First-principles data

Q: What does r2SCAN give for Nb at the Al position in rhombohedral perovskite AlLaO3?
A: The Nb–O nearest-neighbour bond length for charge +2 is 1.95 Å, the Nb dopant offset from the lattice site at q = +2 is 0.00 Å, the Nb–O nearest-neighbour bond length for charge +1 is 2.00 Å, the Nb dopant offset from the lattice site at q = +1 is 0.00 Å, the Nb–O nearest-neighbour bond length for charge 0 is 2.02 Å and the Nb dopant offset from the lattice site at q = 0 is 0.00 Å.